compound	space group	case	method	calculated band gap [eV]	expt.
As1 Ga5 N2 P2	R3m	+1% [0001] uniaxial strain	GGA-PBE	0.00	-
rock salt GeSe	-	-	HSE06	0.00	GeSe (orthorhombic distorted rocksalt, Pnma): band gap 1.1 eV
Al6Se5S	Cm	-	HSE06@PBE	1.87	-
Mn1 Pd2	Pnma	+1.5% [001] uniaxial strain	LDA	0.00	-